DFT results

## Cu substituting for Al at the Σ5 (310)[001] symmetric tilt grain boundary in θ-CuAl2, 1.1 solute atoms per nm²
RPBE results
remark: not checked against measurements; may include another fault beside the boundary
most-stable-site segregation energy, bulk CuAl2 same-site reference, negative when bound: -0.52 eV